Simulation summary

At the HSE06 on r2SCAN geometries level, an In atom (bonded to 5 O at 2.04 to 2.23 Å) in low-density amorphous structure of InGaZnO₄ at 4.75 grams per cubic centimetre (defect-free, quenched sample 6) (remark: such values missed their lab check, which had only other elements; a learned potential made the glass) shows a ¹¹⁵In quadrupolar coupling constant C_Q of -152 MHz.
According to r2SCAN meta-GGA, an In atom (bonded to 5 O at 2.02 to 2.49 Å) in amorphous In-Ga-O with In:Ga = 1:1 (defect-free, quenched sample 3) (remark: such values missed their lab check, which had only other elements; a learned potential made the glass) has a ¹¹⁵In quadrupolar coupling constant C_Q of 309 MHz and a quadrupole asymmetry parameter η of 0.47.
According to r2SCAN meta-GGA, an In atom (with a share of the trapped electrons; neighbours O at 2.07, 2.18, 2.21 and 2.30 Å; nearest metal In at 2.97 Å; 4.66 Å from the defect) at interstitial H (charge -1; as a hydroxyl; nearest metals In at 2.4 Å, In at 2.5 Å, In at 2.6 Å, In at 2.8 Å and In at 3.1 Å) in am-In₂O₃ (remark: such values missed their lab check, which had only other elements; a learned potential made the glass; the structure isn't a minimum in HSE06; metals trap two of the electrons, and in HSE06 such forms are almost never as stable as charge +1; includes a lasting rearrangement of the glass) has a ¹¹⁵In quadrupolar coupling constant C_Q of 360 MHz and a quadrupole asymmetry parameter η of 0.56.
At the LAK on r2SCAN geometries level, an In atom (bonded to 6 O; 2.70 Å from the defect) at an O vacancy (charge +2; the missing O was bonded to 2 In and 2 Zn; nearest metals Zn at 2.3 Å, In at 2.5 Å, In at 2.7 Å, Zn at 3.1 Å and Zn at 3.2 Å) in amorphous In-Zn-O with In:Zn = 1:1 (remark: such values missed their lab check, which had only other elements; a learned potential made the glass) shows a ¹¹⁵In quadrupolar coupling constant C_Q of 228 MHz.
According to r2SCAN meta-GGA, an In atom (bonded to 4 O; 3.87 Å from the defect) at interstitial H (charge -1; as H on metal; nearest metals In at 1.9 Å, In at 2.2 Å, In at 2.6 Å, In at 3.2 Å and In at 3.3 Å) in amorphous In-Ga-Zn-O (In:Ga:Zn = 10:1:1) (remark: such values missed their lab check, which had only other elements; a learned potential made the glass; usually not the lowest form at this charge) has a ¹¹⁵In quadrupolar coupling constant C_Q of 119 MHz and a quadrupole asymmetry parameter η of 0.65.
At the LAK on r2SCAN geometries level, an In atom (bonded to 5 O at 2.07 to 2.26 Å) in amorphous In-Ga-Zn oxide (In:Ga:Zn = 3:1:1) (defect-free, quenched sample 2) (remark: such values missed their lab check, which had only other elements; a learned potential made the glass) shows a ¹¹⁵In quadrupolar coupling constant C_Q of -150 MHz.
According to r2SCAN with semicore states, an In atom (bonded to 6 O at 2.11 to 2.44 Å) (the higher in coupling of 2 such) in amorphous In-Ga-Zn-O (In:Ga:Zn = 2:1:1) (defect-free, quenched sample 4) (remark: such values missed their lab check, which had only other elements; a learned potential made the glass) has a ¹¹⁵In quadrupolar coupling constant C_Q of 55 MHz.
According to r2SCAN meta-GGA, an In atom (bonded to 5 O; 3.81 Å from the defect) at interstitial H (charge +1; as a hydroxyl; nearest metals Zn at 2.5 Å, In at 2.6 Å, Zn at 2.6 Å, Zn at 2.6 Å and Zn at 2.6 Å) in amorphous In-Zn-O with In:Zn = 1:3 (remark: such values missed their lab check, which had only other elements; a learned potential made the glass) has a ¹¹⁵In quadrupolar coupling constant C_Q of 123 MHz and a quadrupole asymmetry parameter η of 0.78.
At the LAK on r2SCAN geometries level, an In atom (bonded to 5 O; to 6 O without the defect; 2.69 Å from the defect) at an O vacancy (charge +2; the missing O was bonded to 2 In and 2 Ga; nearest metals Ga at 2.2 Å, In at 2.6 Å, In at 2.7 Å, Ga at 2.7 Å and Ga at 3.4 Å) in amorphous In-Ga oxide (In:Ga = 2:1) (remark: such values missed their lab check, which had only other elements; a learned potential made the glass) shows a ¹¹⁵In quadrupolar coupling constant C_Q of -185 MHz.
At the HSE06 on r2SCAN geometries level, an In atom (bonded to 6 O; 3.91 Å from the defect) at an O vacancy holding one H (charge -1; as H on metal; the missing O was bonded to 2 In, 1 Ga and 1 Zn; nearest metals Ga at 2.0 Å, In at 2.2 Å, In at 2.2 Å, Zn at 2.3 Å and In at 3.4 Å) in amorphous In-Ga-Zn-O (In:Ga:Zn = 5:1:3) (remark: such values missed their lab check, which had only other elements; a learned potential made the glass; it may ionize in a larger cell; metals trap two of the electrons, and in HSE06 such forms are almost never as stable as charge +1) shows a ¹¹⁵In quadrupolar coupling constant C_Q of -93 MHz.
At the HSE06 on r2SCAN geometries level, an In atom (bonded to 5 O; 2.76 Å from the defect) at interstitial H (charge +1; as a hydroxyl; nearest metals Zn at 2.5 Å, Zn at 2.6 Å, In at 2.8 Å, Zn at 2.8 Å and Zn at 2.9 Å) in amorphous In-Ga-Zn-O (In:Ga:Zn = 1:1:2) (remark: such values missed their lab check, which had only other elements; a learned potential made the glass) shows a ¹¹⁵In quadrupolar coupling constant C_Q of -293 MHz.
According to LAK on r2SCAN geometries, an In atom (bonded to 5 O; to 6 O without the defect; 2.66 Å from the defect) at an O vacancy (charge +2; the missing O was bonded to 3 In and 1 Ga; nearest metals In at 2.4 Å, In at 2.4 Å, In at 2.7 Å, Ga at 3.0 Å and Ga at 3.5 Å) in amorphous In-Ga-O with In:Ga = 3:1 (remark: such values missed their lab check, which had only other elements; a learned potential made the glass; includes a lasting rearrangement of the glass) has a ¹¹⁵In quadrupolar coupling constant C_Q of -264 MHz.
At the HSE06 on r2SCAN geometries level, an In atom (bonded to 6 O at 2.10 to 2.36 Å) in amorphous In-Ga-Zn oxide (In:Ga:Zn = 2:2:1) (defect-free, quenched sample 5) (remark: such values missed their lab check, which had only other elements; a learned potential made the glass) shows a ¹¹⁵In quadrupolar coupling constant C_Q of 113 MHz.
According to HSE06 on r2SCAN geometries, an In atom (bonded to 5 O at 2.05 to 2.33 Å) in amorphous In-Ga-Zn oxide (In:Ga:Zn = 2:1:2) (defect-free, quenched sample 3) (remark: such values missed their lab check, which had only other elements; a learned potential made the glass) has a ¹¹⁵In quadrupolar coupling constant C_Q of -309 MHz.
According to HSE06 on r2SCAN geometries, an In atom (bonded to 5 O; 3.22 Å from the defect) at interstitial H (charge -1; as H on metal; nearest metals In at 1.9 Å, In at 1.9 Å, Ga at 2.8 Å, Ga at 2.9 Å and In at 3.2 Å) in amorphous In-Ga-Zn-O (In:Ga:Zn = 4:2:3) (remark: such values missed their lab check, which had only other elements; a learned potential made the glass; usually not the lowest form at this charge) has a ¹¹⁵In quadrupolar coupling constant C_Q of -242 MHz.
According to LAK on r2SCAN geometries, an In atom (bonded to 6 O; 3.70 Å from the defect) at an O vacancy (charge +2; the missing O was bonded to 2 In and 1 Ga; nearest metals In at 2.0 Å, In at 2.4 Å, Ga at 2.6 Å, Ga at 3.0 Å and Ga at 3.4 Å) in amorphous In-Ga-Zn oxide (In:Ga:Zn = 3:2:1) (remark: such values missed their lab check, which had only other elements; a learned potential made the glass; the sign means little, as η is near 1) has a ¹¹⁵In quadrupolar coupling constant C_Q of -167 MHz.